Simulation summary

Task: estimate the r²SCAN result for NbMoRuIr₅ (Pmm2, no. 25).
Answer: ΔEf -0.46 eV atom⁻¹